Calculated properties

cubic RbPd2 (Fd-3m) was studied in r²SCAN+rVV10, where its atomic volume equals 21 Å³ per atom.

Within GGA-PBE, tetragonal Ta4N5 (I4/m) is found to have a magnetization M of 0.0 μB per atom.

tetragonal CdGa2S4 (P-42m) was studied in HSE06+D3, where its calculated E_g^dir equals 3.04 eV, its ρ equals 4.13 g/cc and its energy above the convex hull of competing phases equals 19 meV atom⁻¹. In experiments on CdGa2S4 (I-4), the smallest direct gap is 3.44 eV (optical absorption). In experiments on CdGa2S4 (defect chalcopyrite, I-4), the density is 4.03 g/cm³.

the fluorite-type PtSn2(111) surface (Fm-3m) was studied in r²SCAN+rVV10, where its E_vac − E_F equals 4.3 eV.